Calculated properties

formula; system; theory; remark; log10 uptake rate on Ta(110) minus log10 uptake rate on SiO2 at 150 °C; log10 uptake rate on Ta(110) minus log10 uptake rate on SiO2 at 250 °C; log10 uptake rate on Ta(110) minus log10 uptake rate on SiO2 at 350 °C
clean Ta(110) vs. amorphous SiO2 with 4.1 OH/nm²; initial uptake of HfCl4 with no inhibitor, partial pressure of the precursor: 10 Pa; transition-state theory on rev-vdW-DF2//r2SCAN+rVV10 (no better than guessing on published processes); "this method missed its lab check on sticking probabilities; first steps on ideal surfaces, not a film's selectivity; one patch of a glass that a learned potential made; the slab has a lower form; this approach missed its lab check on selectivity; uptake on Ta(110) may be too high"; 0.1; 0.4; 1.0